At the r2SCAN+rVV10 level, bis(ethylcyclopentadienyl)ruthenium adsorbed on a full inhibitor layer of ethanol (bound by EtOH + OH* → C2H5O* + H2O; 3.4 per nm²), less one molecule per cell, on native oxide of molybdenum, modeled as amorphous MoO3 with 4.1 OH per nm² (1.46 nm² supercell) (remark: one patch of a glass that a learned potential made; the adsorbed precursor is ionized, so this holds only at about one per cell) shows a shortest distance from the molecule's Ru to the surface's O of 2.99 Å, a vertical position of the precursor's Ru atom relative to the topmost non-hydrogen atom of the unperturbed layer, positive above of -0.9 Å and a net molecular charge in the adsorbed state (Bader partitioning) of 0.95 e.